At the WC level, ScInY$_2$O$_6$ (space group R3, no. 146) shows a calculated widest gap near the Fermi level of 3.811 eV and a calculated gap between filled and empty levels of 3.811 eV.
According to DFT (PBE), a neutral Se monovacancy ($\mathrm{V_{Se}}$) (site 2 of 3) in a sheet of Al$_5$Ga$_3$Te$_4$Se$_4$ (32-atom cell) (remark: doubtful) has an electron affinity of 4.22 eV.